AsSe2 [No. 12], S_{Se} center (site 3 of 4), on 1 of 24 sublattice sites
functional: HSE06+D3(BJ)
calculated widest gap near the Fermi level: 1.095 eV
calculated gap between filled and empty levels: 1.095 eV

BaCaGa2Si2 [P63/mmc], neutral Ca vacancy, 36-atom cell, from the pure elements
functional: rev-vdW-DF2
remark: doubtful: it includes the strain energy of another functional's geometry
formation energy: 2.4 eV

AgNO3(001) slab [No. 18], t_film = 15.3 Å
functional: HSEsol
electron affinity: 3.8 eV

Al4InN2P3 [No. 160]
functional: DFT-PBEsol
remark: without LO-TO splitting
highest zone-center phonon frequency: 702 cm⁻¹

InZn5Zr6(001) slab [No. 71], t_film = 13.1 Å
functional: DFT-r2SCAN
mean distance to the nearest neighbour: 2.877 Å
distance between the film's outermost nuclei: 11.46 Å
shortest distance between two atoms: 2.826 Å

Ni2VPO7 [Cm], Pd substituting for Ni, 1 in 6
functional: DFT-HSE06
remark: doubtful: a missing or small moment may come from starting with too little spin, or none
calculated widest gap near the Fermi level: 2.590 eV
calculated gap between filled and empty levels: 2.590 eV
net spin moment of the cell: 10 μB

Eu(10-11) slab [No. 194], t_film = 11.6 Å
functional: SevenNet-l3i5 (machine-learned potential)
surface energy: 0.2 J/m²

Rb2PtAs2 [Cmcm], (100) surface, 13.2 Å film
functional: DFT-r2SCAN
ionization potential: 2.1 eV

YZr3 [P63/mmc], (0001) surface, 7.8 Å film
functional: DFT-r2SCAN
surface energy: 1.6 J/m²

InMg2NaSe4 [No. 121], Pb_{In} center, on 1 of 5 sublattice sites
functional: DFT-PBEsol
net spin moment of the cell: 1 μB
largest spin moment on one atom: 0.132 μB

In2Rb2As2O(010) slab [No. 12], t_film = 6.4 Å
functional: DFT-r2SCAN
electron affinity: 3.2 eV

Ti3CoPd2 [P4/mmm], (110) surface, 7.9 Å film
functional: DFT-PBEsol
work function: 4.1 eV

Li3SbNi2O6 [No. 12], neutral Li_{Ni} center, 36 atoms per supercell
functional: DFT-r2SCAN
net spin moment of the cell: 9 μB
largest spin moment on one atom: 1.658 μB

Ga2Ca3Ge4(010) slab [No. 12], t_film = 8.2 Å
functional: optPBE-vdW
calculated band gap: 0.0 eV

Mg3Y3Zn2Al [P-62m]
functional: PET-OMat-S (machine-learned potential)
remark: doubtful: it relaxed to a cell whose proportions differ from the given one's by over 8%
formation energy: -0.3 eV per atom

Sr2FeNiO6 [Fm-3m], Cu substituting for Fe, 1 in 4
functional: DFT-PBEsol
remark: doubtful
spin polarisation near the Fermi level: -27.66 %
net spin moment of the cell: 13.49 μB